Computed values

We ran r²SCAN on Ti4NbN5 in P63/mmc and found that its volume per atom is 9.7 Å³/atom.

When Co2ZnGa4Ge in Cmm2 is calculated with r²SCAN+rVV10, the volume per atom is 15.0 Å³/atom.

When the (-131) surface of Lu8O11 in P1 is calculated with r²SCAN (remark: may be polar), the surface formation energy is 1.10 J m⁻².

When K2TeO4 in No. 60 is calculated with r²SCAN, the ρ_calc is 4.01 g/cm³, the energy above the lowest-energy combination of other phases is -83 meV atom⁻¹ and the cohesive energy (E_coh) is 3.75 eV/atom.

We ran RPA, on RPBE's structures on the PdNi3 (102) surface in No. 123 and found that its H adsorption energy (RPA) is -0.43 eV.

We ran r²SCAN+rVV10 on BeSnF4 in P3 and found that its ΔEf is -2.94 eV/atom.

We ran r²SCAN on the (021) surface of YSeF in Cmcm and found that its surface formation energy is 0.51 J m⁻².

We ran r²SCAN on TiPbRb2O4 in No. 160 and found that its calculated Eg (direct) is 4.36 eV.

We ran r²SCAN+rVV10, without spin-orbit coupling, over all directions on AlSiO2(AsO4) in P212121 and found that its average electron effective mass is 0.61 m_e.

We ran r²SCAN+rVV10 on the (100) surface of Sb4TeSe5 in C2/m and found that its IP is 5.40 eV.

We ran r²SCAN+rVV10 on Fe3Na3Te2O12 garnet and found that its bulk modulus is 103 GPa.

We ran r²SCAN on the orthorhombic BiF3 (121) surface and found that its surface formation energy is 0.50 J m⁻².

When NbBaSbO6 in No. 149 is calculated with r²SCAN, the shear modulus of elasticity is 38 GPa and the modulus of elasticity is 100 GPa.

When Zn14InGa3O20 in P2/m is calculated with r²SCAN, the bulk modulus is 159 GPa.

When Mg23SnW7MoO48 in P1 is calculated with r²SCANh, the ρ_calc is 5.75 g/cm³.

When a neutral Te vacancy in Sr3Ca4Cd4Sb4Te5 in R-3m is calculated with r²SCAN+rVV10, the ΔM_tot per vacancy is 0.00 μ_B.

When calcite-type GaBO3 is calculated with HSE06, the calculated Eg (direct) is 6.25 eV, the ρ_calc is 4.98 g/cm³ and the energy above the lowest-energy combination of other phases is -8 meV atom⁻¹.

We ran GGA-PBEsol on the TiMgN2 (10-14) surface in No. 166 and found that its surface formation energy is 1.19 J m⁻².

When the Hf12N13 (150) surface in No. 87 is calculated with r²SCAN, the surface formation energy is 1.67 J m⁻².

We ran r²SCAN on Ta2Hf2SrN5 in No. 166 and found that its volume per atom is 12.1 Å³/atom.

We ran r²SCAN+rVV10 on Zr12MgCaO26 in No. 148 and found that its shear modulus of elasticity is 94 GPa and its modulus of elasticity is 246 GPa.

We ran r²SCAN on the Ru3Co (0001) surface in No. 194 (remark: on (0001), next to Ru) and found that its r2SCAN H2O* dissociation barrier is 0.77 eV, its ΔE‡_diss from H2O(g) (r²SCAN) is 0.29 eV, its r²SCAN co-adsorption energy of adjacent H2O fragments is -1.17 eV and its H2O dissociation TS energy (r2SCAN) is 0.29 eV.

When NbCsTeO6 in No. 46 is calculated with r²SCAN, the ΔEf is -2.08 eV/atom.

We ran r²SCAN on ZrTaVIr3Sn2Bi in Cm and found that its ΔEf is -0.57 eV/atom.

We ran r²SCAN on Al2Zn4AgLiO8 in No. 7 and found that its ρ_calc is 4.99 g/cm³, its energy above the lowest-energy combination of other phases is 62 meV atom⁻¹ and its cohesive energy (E_coh) is 4.56 eV/atom.

When Ta2LiO4N in No. 63 is calculated with r²SCAN, the net spin moment is 0.00 μB per atom.

We ran r²SCAN on ThRa4O6 in No. 167 and found that its volume per atom is 21.5 Å³/atom.

We ran HSE06 on a neutral O vacancy in Ba2LuNbO6 in Fm-3m (O-rich) and found that its defect formation enthalpy ΔHf is 6.48 eV.

When the (001) surface of Pd3AuS4 in P2/m (slab: large) is calculated with r²SCAN, the r²SCAN adsorption energy of OH is 0.49 eV, the r²SCAN adsorption energy of OOH is 3.78 eV and the r2SCAN adsorption energy difference (OH minus OOH) is -3.28 eV.

When Ti3Ir2SnO in Fd-3m is calculated with r²SCAN, the volume per atom is 14.6 Å³/atom.

We ran r²SCAN+rVV10 on TiS2 in Pnma and found that its average surface energy of the equilibrium crystal shape is 0.43 J m⁻², its fraction of the Wulff shape covered by the predominant {hkl} family is 52 %, its flatness of the minimum-surface-energy crystal shape is 2.38, its elongation of the equilibrium crystal shape is 1.28, its sphericity of the Wulff shape is 0.78 and its 5 nm particle formation energy is -1.423 eV/atom.

When NbAl6CuBa16Sb8S40 in No. 8 is calculated with HSEsol, the calculated Eg is 2.35 eV.